Compound	Space group	Functional	Ratio of absorption cross-section to particle volume for a small sphere suspended in water at wavelengths of 400 to 700 nm [μm²/μm³]	Ratio of absorption cross-section to particle volume for a small sphere suspended in water at wavelengths of 700 to 1350 nm [μm²/μm³]
Zr3PdAl3Ge2	P-62m	r2SCAN	12	4.4